Calculated properties

Task: estimate the hybrid DFT (HSE06) result for Fe3GeAl2 (P4/mmm) (remark: doubtful: the cell isn't fully relaxed).
Answer: density of states within about 0.2 eV of the Fermi energy 0.402 states/eV per atom, spin polarisation in the vicinity of the Fermi level -50.35 % and largest atomic spin magnetic moment 2.768 Bohr magnetons

As measured, Ag (Fm-3m) has a plasma energy of 9.2 eV (Drude plasma energy).
Task: estimate the WC result for cubic silver (Fm3̄m).
Answer: density of states within about 0.2 eV of the Fermi energy 0.258 states/eV per atom, mean Fermi velocity ⟨v_F⟩ 14.50 10⁵ m/s, unscreened plasma energy averaged over polarisation directions 9.276 eV and orientationally averaged ρλ figure of merit 8.418 10⁻¹⁶ Ω m²

Q: What does r2SCAN+SOC give for cubic YMnF₆ (Fm3̄m)?
A: The density of states within about 0.2 eV of the Fermi energy is 0.507 states/eV per atom, the largest atomic spin magnetic moment is 3.753 Bohr magnetons and the maximum absolute local orbital moment is 0.020 Bohr magnetons.

Q: What does DFT (r2SCAN) give for orthorhombic TaWV₂P₄ (Fmm2)?
A: The density of states within about 0.2 eV of the Fermi energy is 0.404 states/eV per atom.

Task: estimate the DFT (r2SCAN) result for Zr2HfC2N (P-3m1).
Answer: density of states within about 0.2 eV of the Fermi energy 0.164 states/eV per atom, unscreened plasma energy averaged over polarisation directions 5.322 eV, ab-plane unscreened plasma frequency 5.737 eV, free-carrier plasma energy in the c direction 4.375 eV, orientationally averaged ρλ figure of merit 16.02 10⁻¹⁶ Ω m² and (ρλ)_ab 13.80 10⁻¹⁶ Ω m²

Task: estimate the WC result for cubic Cu₇Ge (Fm3̄m) (remark: doubtful: the k-mesh, or the interpolation on it, may be too coarse).
Answer: density of states within about 0.2 eV of the Fermi energy 0.271 states/eV per atom

Q: What does DFT (PBEsol) give for hexagonal MgSn₂ (P6̄2m) (remark: doubtful)?
A: The density of states within about 0.2 eV of the Fermi energy is 0.467 states/eV per atom.

Task: estimate the DFT (PBEsol) result for orthorhombic WRuIrCo (Pmmm).
Answer: density of states within about 0.2 eV of the Fermi energy 0.516 states/eV per atom, mean Fermi velocity ⟨v_F⟩ 4.787 10⁵ m/s, Hill shear modulus 205.2 GPa, polycrystalline Young's modulus (Hill) 513.3 GPa, unscreened plasma energy averaged over polarisation directions 5.283 eV and orientationally averaged ρλ figure of merit 10.82 10⁻¹⁶ Ω m²

Q: What does LAK give for trigonal platinum monoboride (P3̄m1)?
A: The density of states within about 0.2 eV of the Fermi energy is 0.082 states/eV per atom.

Task: estimate the TASK result for HfRh2Pt (P4/mmm) (on the lattice of HfRh2Ni).
Answer: density of states within about 0.2 eV of the Fermi energy 0.550 states/eV per atom and mean Fermi velocity ⟨v_F⟩ 5.600 10⁵ m/s

Q: What does DFT (PBEsol) give for orthorhombic Hf₂ZrAlC₄ (Pmmm)?
A: The density of states within about 0.2 eV of the Fermi energy is 0.391 states/eV per atom, the Hill shear modulus is 131.9 GPa, the polycrystalline Young's modulus (Hill) is 331.3 GPa, the Poisson's ratio from the Hill-averaged bulk and shear moduli is 0.256, the polycrystalline longitudinal elastic wave velocity v_l is 6.633 km s⁻¹ and the transverse wave speed c_T in a polycrystalline solid is 3.797 km s⁻¹.

Task: estimate the MS0 result for rhombohedral SrCu₄P₂ (R3̄m).
Answer: density of states within about 0.2 eV of the Fermi energy 0.230 states/eV per atom